First-principles data

formula	space group	case	functional	remark	result
WRuNi2	P4/mmm	neutral H interstitial, 32-atom cell, from the pure elements	HSE06	doubtful: it includes the strain energy of another functional's geometry	energy of formation 0.2 eV
ordered Mg0.8Zn0.2Rh	P4/mmm, No. 123	neutral Mg vacancy (8-fold site), 40-atom supercell	PBEsol	-	electronic density of states near the Fermi level (within about 0.4 eV) 0.916 states/eV per atom
KNa2Ag3P2	R-3m, No. 166	-	vdW-DF3-opt2	-	theoretical largest gap near EF 0.593 eV; theoretical HOMO-LUMO gap 0.593 eV
SrPtGa3	I4mm, No. 107	Ag dopant on a Pt site, 1 out of 5	rev-vdW-DF2	doubtful: it includes the strain energy of another functional's geometry	ΔE_sub 1.4 eV
CaAu6Ge2	P4/mmm, No. 123	Pd dopant on an Au site (12-fold site), 1 out of 24	rMS-RPBEl	-	electronic density of states near the Fermi level (within about 0.4 eV) 0.320 states/eV per atom
(11-20)-oriented Ti2Ni3Si4 surface	P-3m1, No. 164	5.7 Å thick	r2SCAN	-	workfunction 4.5 eV
delta-Cr	-	Na at a substitutional site (12-fold site), 1 out of 32	HSE06	-	ΔE_sub 5.9 eV
La2PtCu3Al4	P-4m2	-	PBEsol	-	electronic density of states near the Fermi level (within about 0.4 eV) 0.651 states/eV per atom
ScNi2P2	I4/mmm	-	PET-OMat-S (machine-learned potential)	-	GH 66.63 GPa; Young's modulus (Voigt–Reuss–Hill average) 175.2 GPa; c11 252.6 GPa; c12 71.59 GPa; c13 128.4 GPa; c33 270.6 GPa
(110)-oriented MnAuCuAl surface	F-43m, No. 216	4.3 Å thick	PBEsol	-	workfunction 4.6 eV
Mg2CdN2	I4/mmm, No. 139	-	PBEsol	-	c33 328.6 GPa; c44 28.02 GPa; isotropic Poisson ratio (VRH) 0.300; speed of sound (longitudinal, polycrystalline) 5.977 km s⁻¹; transverse acoustic velocity vT in polycrystalline form 3.194 km s⁻¹; ΘD (elastic) 454.1 K
(001)-oriented Sr2IrN2 surface	I4/mmm, No. 139	12.4 Å thick	r2SCAN	-	nearest-neighbor distance averaged over all atoms 2.177 Å; film thickness t from the outermost nuclear positions 9.955 Å; smallest interatomic separation 1.840 Å